{"formula": "O vacancy with added 2 F near the interface of Al2O3 on 4H-SiC(0001)", "case": "depth 0.8 Å in a-Al2O3 from interface 1, on Si-face 4H-SiC (0001)", "xc": "HSE", "remark": "one site in one model; a lower structure may be missing; includes a wider rearrangement of the stack; not checked against measurements", "binding energy (positive if bound) relative to 2 free F atoms (Fermi level at the VBM of 4H-SiC) [eV]": 8.49}
{"formula": "ordinary Si-Si bond with 2 additional fluorine atoms close to the interface between SiO2 and Si0.75Ge0.25(001) coherently strained to Si", "case": "d_int = 1.6 Å (in Si0.75Ge0.25, from interface #1)", "xc": "HSE", "remark": "one site in one model; its depth differs with its charge; not checked against measurements", "EB (positive = exothermic binding) from 2 atomic F, same charge 0 on both sides of the reaction [eV]": 9.21, "dissociation energy into 2 free F atoms, Fermi level at the VBM of Si0.75Ge0.25 [eV]": 9.21, "Eb relative to 2 isolated F atoms (Eb > 0 if bound), EF at midgap of Si0.75Ge0.25 [eV]": 9.21, "binding energy relative to 2 free F atoms (positive if bound), Fermi level at the CBM of Si0.75Ge0.25 [eV]": 9.21}
{"formula": "V_S–2F complex near the a-HfO2/monolayer WS2 interface", "case": "d = 1.5 Å from interface 1 into ML WS2", "xc": "HISS", "remark": "one site in one model; includes a wider rearrangement of the stack; not checked against measurements", "EB (positive = exothermic binding) from 2 atomic F, same charge 0 on both sides of the reaction [eV]": 7.03, "EB (positive = exothermic binding) from 2 atomic F, same charge -1 on both sides of the reaction [eV]": 7.15, "EB (positive = exothermic binding) from 2 atomic F, same charge -2 on both sides of the reaction [eV]": 7.30, "binding energy (positive if bound) relative to 2 free F atoms (Fermi level at the VBM of monolayer WS2) [eV]": 7.91, "binding energy (positive if bound) relative to 2 free F atoms (Fermi level at mid-gap of monolayer WS2) [eV]": 7.03, "binding energy (positive if bound) relative to 2 free F atoms (Fermi level at the CBM of monolayer WS2) [eV]": 7.19}
{"formula": "V_O + 2F defect close to the HfO2/GaN(0001) interface", "case": "HfO2/GaN interface #1 (Ga-polar, (0001)), 0.8 Å on the amorphous HfO2 side", "xc": "r²SCAN", "remark": "one site in one model; includes a wider rearrangement of the stack; not checked against measurements", "EB (positive = exothermic binding) from 2 atomic F, same charge 0 on both sides of the reaction [eV]": 11.12, "binding energy relative to 2 free F atoms (positive if bound), Fermi level at the CBM of GaN [eV]": 11.12}
{"formula": "O vacancy with added 2 F near the interface of Al-doped HfO2/SiO2 on Si(001)", "case": "0.5 Å into the amorphous SiO2 from interface 2, the first interface of SiO2 with HfO2", "xc": "HSE", "remark": "one site in one model; not checked against measurements", "EB (positive = exothermic binding) from 2 atomic F, same charge 0 on both sides of the reaction [eV]": 10.01, "binding energy relative to 2 atomic F (positive if bound), EF = 0 at the Si VBM [eV]": 10.01, "energy released on binding 2 free F atoms, EF at mid-gap of Si [eV]": 10.01, "binding energy relative to 2 free F atoms (positive if bound), Fermi level at the CBM of Si [eV]": 10.01}
{"formula": "O vacancy with added 2 F near the interface of SiO2 on relaxed Si0.5Ge0.5(001)", "case": "z = 0.0 Å into amorphous SiO2, with z = 0 at interface 1", "xc": "r²SCAN", "remark": "one site in one model; not checked against measurements", "EB (positive = exothermic binding) from 2 atomic F, same charge 0 on both sides of the reaction [eV]": 10.03, "dissociation energy into 2 free F atoms, Fermi level at the VBM of Si0.5Ge0.5 [eV]": 10.03, "Eb relative to 2 isolated F atoms (Eb > 0 if bound), EF at midgap of Si0.5Ge0.5 [eV]": 10.03, "binding energy relative to 2 free F atoms (positive if bound), Fermi level at the CBM of Si0.5Ge0.5 [eV]": 10.03}
{"formula": "2 F added to a regular As-As bond near the interface of Al2O3 on the As-terminated (001) face of In0.5Ga0.5As", "case": "bottom As-terminated (001) In0.5Ga0.5As/Al2O3 interface #2, site 1.2 Å into In0.5Ga0.5As", "xc": "HSE", "remark": "one site in one model; a lower state of another sort isn't counted; the passivant doesn't stay bonded at the defect; includes a wider rearrangement of the stack; not checked against measurements", "Eb relative to 2 isolated F atoms (Eb > 0 if bound), EF at midgap of In0.5Ga0.5As [eV]": 8.95, "binding energy relative to 2 free F atoms (positive if bound), Fermi level at the CBM of In0.5Ga0.5As [eV]": 9.36}